{"compound": "orthorhombic PtGe(011) with a fcc Pt(100) overlayer, coincidence cell 4", "method": "r2SCAN+rVV10", "work of separation [J/m^2]": 3.43, "shortest interatomic distance across the interface [Å]": 2.33, "contact potential V_c [eV]": 0.890}
{"compound": "P63/mmc Ti(10-10) on Pnma Rb2ZnCl4(011)", "method": "r2SCAN+rVV10", "remark": "this method failed a lab check: work of separation", "work of separation [J/m^2]": 1.49}
{"compound": "orthorhombic Sr2Nb2O7(010) with an orthorhombic SrRuO3(100) overlayer", "method": "r2SCAN+rVV10", "remark": "this method failed a lab check: work of separation", "work of separation [J/m^2]": 1.83}
{"compound": "trigonal Ag2BaS2(0001) with a zinc-blende ZnTe(111)B overlayer", "method": "r2SCAN+rVV10", "work of separation [J/m^2]": 1.02, "shortest interatomic distance across the interface [Å]": 2.27, "interface dipole potential step ΔV [eV]": 0.901}
{"compound": "fergusonite NdNbO4(110) with a hexagonal CdS(11-20) overlayer", "method": "r2SCAN+rVV10", "work of separation [J/m^2]": 0.737, "shortest interatomic distance across the interface [Å]": 2.19, "interface dipole potential step ΔV [eV]": 1.10}
{"compound": "P-31m Li2ZrF6(10-10) on R-3c AlF3(10-14), fit 2", "method": "r2SCAN+rVV10", "work of separation [J/m^2]": 0.845, "shortest interatomic distance across the interface [Å]": 1.72, "interface dipole potential step ΔV [eV]": -4.12}
{"compound": "stannite Ag2ZnSnS4(110) with a trigonal TiSe2(0001) overlayer", "method": "r2SCAN+rVV10", "remark": "this method failed a lab check: work of separation", "work of separation [J/m^2]": 0.236}
{"compound": "Pm-3m SrTiO3(100) on Pnma CuSbS2(001)", "method": "r2SCAN+rVV10", "work of separation [J/m^2]": 0.625, "shortest interatomic distance across the interface [Å]": 1.93, "interface dipole potential step ΔV [eV]": -1.45}
{"compound": "R-3c LaAlO3(0001) on R-3m LiCoO2(0001)", "method": "r2SCAN+rVV10", "work of separation [J/m^2]": 1.43, "shortest interatomic distance across the interface [Å]": 1.84, "interface dipole potential step ΔV [eV]": 1.64}
{"compound": "orthorhombic Co2Si(001) with a fcc Pd(111) overlayer", "method": "r2SCAN+rVV10", "work of separation [J/m^2]": 4.24, "shortest interatomic distance across the interface [Å]": 2.36, "contact potential V_c [eV]": 0.544}
{"compound": "Fm-3m Al(111) on Cmcm NbB(111)", "method": "r2SCAN+rVV10", "work of separation [J/m^2]": 3.28, "shortest interatomic distance across the interface [Å]": 2.20, "contact potential V_c [eV]": -0.0942}
{"compound": "trigonal La2O3(0001) with an α-Mg3Sb2(10-11) overlayer, coincidence cell 2", "method": "r2SCAN+rVV10", "work of separation [J/m^2]": 0.878, "shortest interatomic distance across the interface [Å]": 1.96, "interface dipole potential step ΔV [eV]": 0.597}
{"compound": "orthorhombic InGaN2(010) [wurtzite (10-10)] with a hexagonal ZnO(10-10) overlayer", "method": "r2SCAN+rVV10", "work of separation [J/m^2]": 2.88, "shortest interatomic distance across the interface [Å]": 1.98, "interface dipole potential step ΔV [eV]": 0.155}
{"compound": "hexagonal LaBr3(10-10) with a cubic CaS(100) overlayer, coincidence cell 2", "method": "r2SCAN+rVV10", "work of separation [J/m^2]": 0.215, "shortest interatomic distance across the interface [Å]": 3.02, "interface dipole potential step ΔV [eV]": 0.135}
{"compound": "cubic ZnS(100) with a TiO2(112) (I4_1/amd) overlayer, coincidence cell 2", "method": "r2SCAN+rVV10", "work of separation [J/m^2]": 1.17, "shortest interatomic distance across the interface [Å]": 2.00, "interface dipole potential step ΔV [eV]": -0.837}
{"compound": "P63/mmc TaS2(0001) on I41md NbP(101)", "method": "r2SCAN+rVV10", "work of separation [J/m^2]": 1.21, "shortest interatomic distance across the interface [Å]": 2.21, "contact potential V_c [eV]": 1.67}
{"compound": "Fm-3m Li2S(110) on I-42d CuAlSe2(110)", "method": "r2SCAN+rVV10", "work of separation [J/m^2]": 1.17, "shortest interatomic distance across the interface [Å]": 2.31, "interface dipole potential step ΔV [eV]": -1.52}
{"compound": "B2 TbMg(111) with a fcc Cu(111) overlayer, coincidence cell 4", "method": "r2SCAN+rVV10", "work of separation [J/m^2]": 2.57, "shortest interatomic distance across the interface [Å]": 2.61, "contact potential V_c [eV]": 2.10}
{"compound": "rhombohedral SnSb2Te4(0001) with a rhombohedral BiI3(0001) overlayer", "method": "r2SCAN+rVV10", "work of separation [J/m^2]": 0.244, "shortest interatomic distance across the interface [Å]": 4.09, "interface dipole potential step ΔV [eV]": -0.0310}
{"compound": "marcasite-type NiSb2(010) with a hexagonal Zr(10-10) overlayer", "method": "r2SCAN+rVV10", "work of separation [J/m^2]": 3.52, "shortest interatomic distance across the interface [Å]": 2.74, "contact potential V_c [eV]": -0.829}
{"compound": "rhombohedral MgTiO3(0001) with a fcc Al(111) overlayer", "method": "r2SCAN+rVV10", "remark": "this method failed a lab check: work of separation", "work of separation [J/m^2]": 0.852}
{"compound": "rhombohedral RbDyO2(0001) with an orthorhombic Mg2SiO4(100) overlayer", "method": "r2SCAN+rVV10", "work of separation [J/m^2]": 0.509, "shortest interatomic distance across the interface [Å]": 2.83, "interface dipole potential step ΔV [eV]": 0.706}
{"compound": "P63/mmc NbSe2(0001) on Fm-3m La(111), fit 4", "method": "r2SCAN+rVV10", "work of separation [J/m^2]": 2.46, "shortest interatomic distance across the interface [Å]": 2.92, "contact potential V_c [eV]": 2.29}
{"compound": "tetragonal ZrO2(101) with a monoclinic Pt6Si5(001) overlayer", "method": "r2SCAN+rVV10", "remark": "this method failed a lab check: work of separation", "work of separation [J/m^2]": 1.83}